## orthorhombic PtCaH4 in Immm, no. 71, (1 0 0) facet, 11.6 Å thick layer
HISS results
VBM depth below vacuum: 6.13 eV

## K2In2IBr5 in P1
PBEsol results
volume: 36.4 Å3/atom

## orthorhombic Ga2AlPt3Zr3 in Amm2, no. 38
r2SCAN results
formation energy from the elements: -1.09 eV atom⁻¹

## tetragonal TaCu2LiS4 in P-42m, no. 111
PBEsol results
formation energy from the elements: -0.81 eV atom⁻¹

## orthorhombic Ag2FeLa5 in Pbam, no. 55, (0 1 0) facet, 12.2 Å thick layer
HISS results
WF: 3.08 eV

## GaAl6P4As3 in R3m, neutral As vacancy (site 1 of 3), 42-atom cell, from the pure elements
r2SCAN results
E_f: 4.42 eV

## D022 NbAl3 in I4/mmm, neutral Al-on-Nb antisite, 36-atom cell
HSE06 results
N(E) within ~0.4 eV of E_F: 0.185 states/eV per atom

## monoclinic Ga2S3 in Cc, no. 9, Ta-on-Ga substitution (Ta_Ga) (site 2 of 2), on 1 of 12 sublattice sites
mBEEF results
remark: doubtful: it includes the strain energy of another functional's geometry
energy of substitution: 1.53 eV